First-principles data

Task: estimate the ωB97M-V//ωB97X-D3(BJ) result for the gas-phase dissociation Ti(NMe2)3⁻ → Ti(NMe2)2 + NMe2⁻ (remark: not checked against measurements; a ground state's spin is unsure).
Answer: E_diss at 0 K 3.14 eV

Task: estimate the ωB97M-V//ωB97X-D3(BJ) result for the gas-phase dissociation ZnCpMe⁻ (rearranged) → ZnCp + CH3⁻ (remark: not checked against measurements; the ion is at best metastable).
Answer: E_diss at 0 K 2.78 eV

Task: estimate the ωB97M-V//ωB97X-D3(BJ) result for removal of one neutral oxygen atom from BiOF⁺ in vacuum to leave BiF⁺ (remark: not checked against measurements).
Answer: E_diss at 0 K 1.98 eV

Task: estimate the ωB97M-V//ωB97X-D3(BJ) result for the gas-phase dissociation Ti(OiPr)4⁺ → Ti(OiPr)3 + OiPr⁺ (rearranged) (remark: not checked against measurements).
Answer: E_diss at 0 K 1.10 eV

Task: estimate the ωB97M-V//ωB97X-D3(BJ) result for the gas-phase dissociation MgCl(OEt)⁺ → MgCl + OEt⁺ (rearranged) (remark: not checked against measurements).
Answer: E_diss at 0 K 1.06 eV

Task: estimate the ωB97M-V//ωB97X-D3(BJ) result for the gas-phase dissociation SnMe3(Me-amd)⁻ (rearranged) → SnMe3⁻ + Me-amd (Me-amd: N,N'-dimethylacetamidinato) (remark: not checked against measurements; the ion is at best metastable).
Answer: E_diss at 0 K 1.16 eV

Task: estimate the ωB97M-V//ωB97X-D3(BJ) result for the gas-phase dissociation SnH2(CO)⁻ → SnH(CO) + H⁻ (remark: not checked against measurements).
Answer: E_diss at 0 K 2.54 eV

Q: What does ωB97M-V//ωB97X-D3(BJ) give for removal of one neutral fluorine atom from MoOFCl⁺ in vacuum to leave MoOCl⁺ (remark: not checked against measurements)?
A: The E_diss at 0 K is 4.42 eV.

Task: estimate the ωB97M-V//ωB97X-D3(BJ) result for the gas-phase dissociation PH2(NHMe)⁺ → PH(NHMe) + H⁺ (remark: not checked against measurements).
Answer: E_diss at 0 K 8.44 eV

Task: estimate the ωB97M-V//ωB97X-D3(BJ) result for the gas-phase fragmentation [Cr(CO)4]⁺ → [Cr(CO)3]⁺ + CO (remark: not checked against measurements; far from the other functionals; a ground state's spin is unsure).
Answer: E_diss at 0 K 0.71 eV

Q: What does ωB97M-V//ωB97X-D3(BJ) give for the gas-phase dissociation BBr3(SMe2)⁻ (in loosely held pieces) → BBr2(SMe2) + Br⁻ (remark: not checked against measurements)?
A: The E_diss at 0 K is 1.67 eV.

Task: estimate the ωB97M-V//ωB97X-D3(BJ) result for the gas-phase dissociation ZnMe(dmp)⁺ → Zn(dmp)⁺ + CH3 (dmp: 3-dimethylaminopropyl) (remark: not checked against measurements).
Answer: E_diss at 0 K 1.63 eV